formula, symmetry, case, theory, result
M'-yttrium tantalate, P2/c, "[010], [100] shear strain component = +4.5%", r²SCAN, total energy per atom referenced to zero strain 5.743 meV atom⁻¹; shear stress 3.315 GPa
LaPdSi, I4_1md, -, r²SCAN, formation enthalpy -1.0 eV per atom